Computed values

compound  space group  system  experimental value  method  remark  result
ordered Ba₀.₅Sr₀.₅SnSe₃  Imm2, No. 44  -  -  DFT-r2SCAN  -  formation energy -1.07 eV/atom
B₂NP  R3m, No. 160  -  -  rSCAN  -  theoretical band gap 0.54 eV
intermetallic MnCo  P4/mmm, No. 123  -  -  DFT-PBEsol  -  formation energy -0.04 eV/atom
Ce₂MnN₂Cl₂  I4/mmm, No. 139  uniaxial strain ε = +3% along [001]  -  DFT-PBEsol  -  mean transverse strain -0.358 %
perovskite YScO₃  -  biaxial ε∥ = +3%, (001) plane  unstrained YScO3 (perovskite, Pnma): density 4.931 g/cm³ (from unit-cell volume)  DFT-PBE  -  lattice constant a 5.913 Å; lattice constant b 8.233 Å; lattice constant c 5.327 Å; density 4.658 g/cm³; mean distance to the nearest neighbour 2.146 Å; shortest distance from O to its first shell of neighbours 2.099 Å
AlN (aluminum nitride)  -  -  band gap 6.0 eV (direct)  GW (G0W0 from PBE)  -  theoretical smallest direct gap 5.628 eV
K2PtC2  P-3m1  +3% uniaxial strain along [11-20], other dimensions held  -  HSE06@PBE  -  theoretical smallest direct gap 1.672 eV
PbBr₂ (lead bromide)  -  nanosheet  -  DFT-PBEsol  -  ionization energy 6.92 eV
K3Ta2NbO9  P4/mmm  -1% biaxial strain in the (110) plane  -  DFT-PBEsol  -  volume 12.5 Å³/atom
intermetallic Ag₃Cu₃Al₂  Pm, No. 6  -  -  DFT-PBE  -  density 7.923 g/cm³; mean distance to the nearest neighbour 2.661 Å; lattice constant a 4.845 Å; lattice constant b 4.419 Å; lattice constant c 5.564 Å; β of the conventional cell 91.17 °
Ge4SSe3  P4/mmm  -  -  DFT-PBEsol  -  lowest optical phonon at the zone centre (negative if imaginary) -99.32 cm⁻¹
Al₃B₃N₄Sb₂  P3m1, No. 156  -  -  revTPSS  doubtful  density of states within about 0.4 eV of the Fermi level 0.165 states/eV per atom